interstitial hydrogen in amorphous indium silicon zinc oxide (In:Si:Zn = 3:1:2), mean over sites | HSE06 (relaxed in HSE06) (remark: a learned potential made the glass; probably too shallow; leaves out levels buried in the valence band, so may be too shallow) | filled Kohn-Sham level of H relative to the conduction band minimum, charge -1: -2.13 eV